Simulation summary

formula & system & functional & remark & result \\
\hline
bare Ru(0001) & band of the O-C stretch of CH3 bonded to O (one mode per cell) at the reacting site before the step OMe* + H* → MeOH (earlier: MeOH dissociates at a bond to H), 1.0 nm² cell & r2SCAN+rVV10 & - & d_avg of the bonds involved in the stretching mode 1.430 angstrom; Cartesian spring constant between the bonded atoms along the internuclear axis 17.3 eV/Å² \\
Q³ α-cristobalite SiO2(101) surface (4.9 SiOH nm⁻²) & band of the symmetric Ir-C stretch of CH bonded to two C and Ir (one mode per cell) at the reacting site after the step O-H* + Ir(MeCp)(chd) → O-Ir(chd)* + MeCpH (chd = 1,3-cyclohexadiene), 1.6 nm² cell & r2SCAN+rVV10 & the product may have lower forms & d_avg of the bonds involved in the stretching mode 2.106 angstrom; Cartesian spring constant between the bonded atoms along the internuclear axis 10.2 eV/Å²; fraction of the band's vibrational character from the assigned motion 79 % \\